First-principles data

monoclinic Ga2S3 in Cc, (010) surface; band alignment in G0W0 (on r²SCAN's bands); G₀W₀ ionisation potential (IP) 7.20 eV; E_vac − E_CBM (G0W0, most stable face) 3.81 eV